Simulation summary

transition-state theory on r2SCAN+rVV10 predicts that tetrakis(dimethylamido)hafnium adsorbed on a full inhibitor layer of butylphosphonic acid (bound by BuPO3H2 → PC4H10O3* + ½ H2; 5.7 per nm²) on bare Ru(0001) (1.57 nm² cell) (remark: not checked against measurements; the reference layer relaxed to a lower form; with estimated vibrations) has an Arrhenius activation energy E_a,des for desorption of the intact molecule, T = 250 °C of 0.67 eV, a log10 of the pre-exponential for desorption of the adsorbed molecule without reaction, in s⁻¹, at 250 °C of 19.1, a lg(k_des/s⁻¹), molecular desorption, T = 150 °C of 11.1 and a lg(k_des/s⁻¹), molecular desorption, T = 250 °C of 12.7.
transition-state theory on HSE06-D3(BJ)//r2SCAN+rVV10 gives MoCl5 adsorbed on a full inhibitor layer of ethanol (bound by EtOH + OH* → C2H5O* + H2O; 5.4 per nm²), less one molecule per cell, on a-Al2O3 with an OH site density of 7.2 sites/nm² (1.11 nm² cell) (remark: not checked against measurements; one patch of a glass that a learned potential made; the slab has a lower form; with estimated vibrations) an Arrhenius activation energy E_a,des for desorption of the intact molecule, T = 400 °C of 0.87 eV, a lg(k_des/s⁻¹), molecular desorption, T = 250 °C of 11.1 and a lg(k_des/s⁻¹), molecular desorption, T = 400 °C of 12.9.
transition-state theory on optB88-vdW//r2SCAN+rVV10 gives bis(cyclopentadienyl)ruthenium adsorbed on a full inhibitor layer of acetic acid (bound by AcOH + OH* → C2H3O2* + H2O; 3.4 per nm²), less one molecule per cell, on a-SiO2 with an OH site density of 4.1 sites/nm² (1.45 nm² cell) (remark: not checked against measurements; one patch of a glass that a learned potential made; the slab has a lower form; with estimated vibrations) an Arrhenius activation energy E_a,des for desorption of the intact molecule, T = 250 °C of 0.71 eV, a lg(k_des/s⁻¹), molecular desorption, T = 150 °C of 7.8, a lg(k_des/s⁻¹), molecular desorption, T = 250 °C of 9.4 and a lg(k_des/s⁻¹), molecular desorption, T = 350 °C of 10.5.
transition-state theory on r2SCAN+rVV10 predicts that pinacolborane adsorbed on Cu(111) (clean surface) (0.88 nm² cell) has an Arrhenius activation energy E_a,des for desorption of the intact molecule, T = 250 °C of 0.65 eV, a log10 of the pre-exponential for desorption of the adsorbed molecule without reaction, in s⁻¹, at 250 °C of 16.5, a lg(k_des/s⁻¹), molecular desorption, T = 150 °C of 8.8, a lg(k_des/s⁻¹), molecular desorption, T = 250 °C of 10.3, a lg(k_des/s⁻¹), molecular desorption, T = 350 °C of 11.3 and a lg(k_des/s⁻¹), molecular desorption, T = 450 °C of 12.0.
transition-state theory on ωB97M-V//r2SCAN+rVV10 gives bis(dimethylamino)dimethylsilane adsorbed on β-Si3N4(0001) surface with OH and NH densities of 6.0 and 6.0 nm⁻², respectively (1.50 nm² cell) (remark: not checked against measurements; the slab has a lower form) an Arrhenius activation energy E_a,des for desorption of the intact molecule, T = 250 °C of 0.88 eV, a lg(k_des/s⁻¹), molecular desorption, T = 150 °C of 7.7, a lg(k_des/s⁻¹), molecular desorption, T = 250 °C of 9.8, a lg(k_des/s⁻¹), molecular desorption, T = 350 °C of 11.1 and a lg(k_des/s⁻¹), molecular desorption, T = 450 °C of 12.1.
transition-state theory on r2SCAN+rVV10 predicts that (cyclopentadienyl)tris(dimethylamido)hafnium adsorbed on a full inhibitor layer of butylphosphonic acid (bound by BuPO3H2 + OH* → PC4H10O3* + H2O; 3.3 per nm²) on a-HfO2 with an OH site density of 6.7 sites/nm² (1.19 nm² cell) (remark: not checked against measurements; one patch of a glass that a learned potential made; with estimated vibrations) has an Arrhenius activation energy E_a,des for desorption of the intact molecule, T = 250 °C of 0.74 eV, a log10 of the pre-exponential for desorption of the adsorbed molecule without reaction, in s⁻¹, at 250 °C of 19.1, a lg(k_des/s⁻¹), molecular desorption, T = 150 °C of 10.3 and a lg(k_des/s⁻¹), molecular desorption, T = 250 °C of 12.0.
transition-state theory on optB88-vdW//r2SCAN+rVV10 gives trimethylgallium adsorbed on a full inhibitor layer of (dimethylamino)trimethylsilane (bound by SiMe3(NMe2) → SiC5H14N* + ½ H2; 2.0 per nm²) on bare Mo(110) (1.54 nm² cell) (remark: not checked against measurements; it binds more strongly between the inhibitors; rates may be too high at low temperature; with estimated vibrations) an Arrhenius activation energy E_a,des for desorption of the intact molecule, T = 250 °C of 0.40 eV, a lg(k_des/s⁻¹), molecular desorption, T = 150 °C of 11.3, a lg(k_des/s⁻¹), molecular desorption, T = 250 °C of 12.2 and a lg(k_des/s⁻¹), molecular desorption, T = 350 °C of 12.8.
transition-state theory on r2SCAN+rVV10 gives Mo(C6H6)2 adsorbed on a full inhibitor layer of (dimethylamino)trimethylsilane (bound by SiMe3(NMe2) → SiC5H14N* + ½ H2; 2.0 per nm²) on bare W(110) (1.48 nm² cell) (remark: not checked against measurements; a structure isn't fully relaxed; it binds more strongly between the inhibitors; rates may be too high at low temperature; the adsorbed precursor has a lower state, perhaps behind a barrier; with estimated vibrations) an Arrhenius activation energy E_a,des for desorption of the intact molecule, T = 250 °C of 0.42 eV, a log10 of the pre-exponential for desorption of the adsorbed molecule without reaction, in s⁻¹, at 250 °C of 16.4, a lg(k_des/s⁻¹), molecular desorption, T = 150 °C of 11.4, a lg(k_des/s⁻¹), molecular desorption, T = 250 °C of 12.4 and a lg(k_des/s⁻¹), molecular desorption, T = 350 °C of 13.0.
transition-state theory on r2SCAN+rVV10 gives WF6 adsorbed on a full inhibitor layer of bis(dimethylamino)dimethylsilane (bound by SiMe2(NMe2)2 → SiC4H12N* + C2H6N*; 1.1 per nm²) on clean TiN(100) (1.78 nm² cell) (remark: not checked against measurements; with estimated vibrations) an Arrhenius activation energy E_a,des for desorption of the intact molecule, T = 400 °C of 3.40 eV, a log10 of the pre-exponential for desorption of the adsorbed molecule without reaction, in s⁻¹, at 400 °C of 17.9, a lg(k_des/s⁻¹), molecular desorption, T = 250 °C of -14.9, a lg(k_des/s⁻¹), molecular desorption, T = 400 °C of -7.6 and a lg(k_des/s⁻¹), molecular desorption, T = 550 °C of -3.0.
transition-state theory on r2SCAN+rVV10 predicts that tetrakis(dimethylamido)hafnium adsorbed on a full inhibitor layer of trimethoxy(propyl)silane (bound by Si(nPr)(OMe)3 + H* → SiC5H13O2* + CH4O; 2.0 per nm²) on a-TiO2 with an OH site density of 4.1 sites/nm² (1.46 nm² cell) (remark: not checked against measurements; one patch of a glass that a learned potential made; with estimated vibrations) has an Arrhenius activation energy E_a,des for desorption of the intact molecule, T = 250 °C of 0.78 eV, a log10 of the pre-exponential for desorption of the adsorbed molecule without reaction, in s⁻¹, at 250 °C of 19.1, a lg(k_des/s⁻¹), molecular desorption, T = 150 °C of 9.8, a lg(k_des/s⁻¹), molecular desorption, T = 250 °C of 11.6 and a lg(k_des/s⁻¹), molecular desorption, T = 350 °C of 12.8.
transition-state theory on optB88-vdW//r2SCAN+rVV10 predicts that SnCl4 adsorbed on H-capped germanium (100)-(2×1) surface, one H on each atom of the dimers (1.28 nm² cell) (remark: not checked against measurements) has an Arrhenius activation energy E_a,des for desorption of the intact molecule, T = 250 °C of 0.42 eV, a lg(k_des/s⁻¹), molecular desorption, T = 150 °C of 11.0, a lg(k_des/s⁻¹), molecular desorption, T = 250 °C of 11.9, a lg(k_des/s⁻¹), molecular desorption, T = 350 °C of 12.6 and a lg(k_des/s⁻¹), molecular desorption, T = 450 °C of 13.0.